{"compound": "InGa2Al3P6", "space_group": "Cm, monoclinic", "method": "GFN1-xTB (tight binding)", "mean atomic volume [Å³/atom]": 22.4}
{"compound": "BaSrGa8", "space_group": "C2/m", "method": "MACE-MPA-0 (machine-learned potential)", "mean atomic volume [Å³/atom]": 22.6}